{"formula": "LaNiSi", "sg": "P21/c, monoclinic", "xc": "r²SCAN", "unscreened plasma energy of free electrons [eV]": 2.57, "least unscreened plasma energy over polarisations [eV]": 2.32, "lowest plasmon [eV]": 13.84, "sunlight absorbed by an opaque piece [%]": 46, "daylight through a 10 nm film [%]": 25, "width of hyperbolic range [eV]": 0.00}
{"formula": "ZrCo3B2", "sg": "R-3m, rhombohedral", "xc": "r²SCAN", "unscreened plasma energy of free electrons [eV]": 3.17, "least unscreened plasma energy over polarisations [eV]": 2.32, "lowest plasmon [eV]": 22.07, "plasmonic quality −ε1/ε2 at 633 nm": 0.09, "sunlight absorbed by an opaque piece [%]": 42, "daylight through a 10 nm film [%]": 20}
{"formula": "Sc3CoSn", "sg": "P63/mmc, hexagonal", "xc": "r²SCAN", "unscreened plasma energy of free electrons [eV]": 2.32, "least unscreened plasma energy over polarisations [eV]": 1.84, "lowest plasmon [eV]": 13.23, "sunlight absorbed by an opaque piece [%]": 46, "daylight through a 10 nm film [%]": 20, "width of hyperbolic range [eV]": 0.00}
{"formula": "Cr2ZnC", "sg": "P63/mmc, hexagonal", "xc": "r²SCAN", "unscreened plasma energy of free electrons [eV]": 3.03, "lowest plasmon [eV]": 14.28, "sunlight absorbed by an opaque piece [%]": 46, "daylight through a 10 nm film [%]": 19, "mean interband ε2 from 800 to 2500 nm": 27}
{"formula": "Sc5Pd2Al4", "sg": "Pbam, orthorhombic", "xc": "r²SCAN", "unscreened plasma energy of free electrons [eV]": 2.91, "least unscreened plasma energy over polarisations [eV]": 1.63, "lowest plasmon [eV]": 13.33, "plasmonic quality −ε1/ε2 at 633 nm": 0.03, "sunlight absorbed by an opaque piece [%]": 42, "daylight through a 10 nm film [%]": 22}
{"formula": "Pd8In2Ge", "sg": "Immm, orthorhombic", "xc": "r²SCAN", "unscreened plasma energy of free electrons [eV]": 4.88, "least unscreened plasma energy over polarisations [eV]": 4.11, "plasmonic quality −ε1/ε2 at 633 nm": 0.55, "sunlight absorbed by an opaque piece [%]": 34, "daylight through a 10 nm film [%]": 29, "width of hyperbolic range [eV]": 0.00}
{"formula": "YCu2Al", "sg": "P63/mmc, hexagonal", "xc": "r²SCAN", "unscreened plasma energy of free electrons [eV]": 4.97, "least unscreened plasma energy over polarisations [eV]": 3.66, "lowest plasmon [eV]": 13.70, "plasmonic quality −ε1/ε2 at 633 nm": 0.21, "sunlight absorbed by an opaque piece [%]": 40, "daylight through a 10 nm film [%]": 33}
{"formula": "Sc3RhPd2Sn3", "sg": "P-62m", "xc": "r²SCAN", "unscreened plasma energy of free electrons [eV]": 2.87, "least unscreened plasma energy over polarisations [eV]": 0.85, "lowest plasmon [eV]": 13.80, "sunlight absorbed by an opaque piece [%]": 48, "daylight through a 10 nm film [%]": 19, "width of hyperbolic range [eV]": 0.51}
{"formula": "SrIn4", "sg": "I4/mmm, tetragonal", "xc": "r²SCAN", "unscreened plasma energy of free electrons [eV]": 4.23, "least unscreened plasma energy over polarisations [eV]": 2.58, "lowest plasmon [eV]": 10.95, "plasmonic quality −ε1/ε2 at 633 nm": 0.01, "sunlight absorbed by an opaque piece [%]": 36, "daylight through a 10 nm film [%]": 14}
{"formula": "Ba2Au7Sn", "sg": "P-4m2, tetragonal", "xc": "r²SCAN", "unscreened plasma energy of free electrons [eV]": 3.95, "least unscreened plasma energy over polarisations [eV]": 3.20, "plasmonic quality −ε1/ε2 at 633 nm": 0.55, "sunlight absorbed by an opaque piece [%]": 39, "daylight through a 10 nm film [%]": 36, "width of hyperbolic range [eV]": 0.00}
{"formula": "La2Ir3AlSi4", "sg": "P-4m2", "xc": "r²SCAN", "unscreened plasma energy of free electrons [eV]": 4.07, "least unscreened plasma energy over polarisations [eV]": 2.23, "lowest plasmon [eV]": 16.06, "plasmonic quality −ε1/ε2 at 633 nm": 0.13, "sunlight absorbed by an opaque piece [%]": 44, "daylight through a 10 nm film [%]": 35}
{"formula": "La2IrS", "sg": "R-3m", "xc": "r²SCAN+rVV10", "unscreened plasma energy of free electrons [eV]": 3.58, "least unscreened plasma energy over polarisations [eV]": 3.50, "lowest plasmon [eV]": 11.16, "sunlight absorbed by an opaque piece [%]": 62, "daylight through a 10 nm film [%]": 38, "width of hyperbolic range [eV]": 0.00}